First-principles data

crystal; case; method; remark; result
clean Cu(110) single-crystal surface; ordered monolayer of the carboxylic acid C5H10O2 (R-COOH → RCOO* + ½ H2, R = butyl), coverage 3.72 molecules nm⁻², 1 per surface cell; rev-vdW-DF2; "this kind of calculation missed its lab check; such changes were mostly too negative; a thicker slab binds a little more weakly"; coating-induced work function change -0.32 eV
bare CoSi2(111), ending in a Si-Co-Si trilayer; ordered monolayer of the amine C6H7N (R-NH2 → RNH2*, R = phenyl), coverage 4.1 molecules nm⁻², 2 per surface cell; rev-vdW-DF2; "this kind of calculation missed its lab check; not every molecule is bonded to the surface"; monolayer thickness (top atom of the uncoated surface to top atom of the molecules, excluding H) 5.8 Å
GaN (10-10) surface, otherwise clean; "reaction Ga(CH3)3(g) + NH2* → NH(Ga(CH3)2)* + CH4(g) (exchange with a surface group; the two bonds swap partners) at a surface Ga atom, co-adsorbed H on an adjacent N, slab supercell with 1.32 nm² surface area per side"; rev-vdW-DF2//r²SCAN+rVV10; not checked against measurements; "E_ads of the unreacted molecule (negative = bound) -1.37 eV; energy change on going from the separated reactants to the separated products -1.30 eV; reaction energy to the adsorbed product state, referenced to the separated reactants, before desorption -1.53 eV; energy needed to release the adsorbed product into the gas phase 0.24 eV"
reaction Si3H8* → SiH3SiHSiH3* + H* on Ru/Si-terminated CsCl-type RuSi(110) precovered with 7.2 Cl per nm²; 0.97 nm² of surface per periodic cell; r²SCAN+rVV10//rev-vdW-DF2; "the same calculation in rev-vdW-DF2 missed its lab check on clean surfaces' barriers; the barrier may be too high, as the path starts above the reactants' lowest state; the surface itself rearranges; any barrier to entering the layer is left out"; Ea,app (from the gas-phase reactant) -1.16 eV